- a-InGaZnO<sub>4</sub>, Ga atom (bonded to 4 O at 1.81 to 1.90 Å) (the higher in coupling of 2 such), pristine, quenched model 5: r²SCAN (remark: such values missed their lab check; a learned potential made the glass) ⁷¹Ga C_Q 17.3 MHz, EFG asymmetry parameter η 0.78